According to r2SCAN, LiMgVO4 in I2_12_12_1 has a theoretical density of 2.91 g/cm3, an energy above the lowest-energy combination of other phases of 50 meV/atom and a cohesive energy E_c of 5.45 eV/atom.
At the r2SCAN level, Ruddlesden-Popper Sr2ZrO4 in I4/mmm shows a theoretical density of 5.08 g/cm3 and an energy above the lowest-energy combination of other phases of 27 meV/atom.
According to r2SCAN, ScTa2C3 in P-3m1 has a theoretical density of 10.67 g/cm3, an energy above the lowest-energy combination of other phases of 21 meV/atom, a cohesive energy E_c of 7.94 eV/atom and a D(E_F) of 0.24 per eV per atom.
According to r2SCAN, Ba2PdH4 in I4/mmm has a theoretical density of 5.53 g/cm3, a cohesive energy E_c of 3.03 eV/atom and a D(E_F) of 0.262 per eV per atom.
At the r2SCAN+rVV10 level, chalcopyrite AgGaSe2 shows a theoretical density of 5.69 g/cm3, an energy above the lowest-energy combination of other phases of -29 meV/atom and a cohesive energy E_c of 3.42 eV/atom. In experiments on it, the density is 5.84 g/cm³ (chalcopyrite, X-ray) and the cohesive energy is 3.651 eV per atom (mass spectrometry).
At the r2SCAN level, KIrSe2 in R-3m shows a theoretical density of 7.06 g/cm3 and a cohesive energy E_c of 4.03 eV/atom.
At the r2SCAN level, Na2PtF6 in P321 shows a theoretical density of 4.62 g/cm3, an energy above the lowest-energy combination of other phases of -164 meV/atom and a cohesive energy E_c of 3.76 eV/atom.
At the r2SCAN level, Li4CuSbO5 in C2/m shows a theoretical density of 4.33 g/cm3, an energy above the lowest-energy combination of other phases of 44 meV/atom and a cohesive energy E_c of 4.23 eV/atom.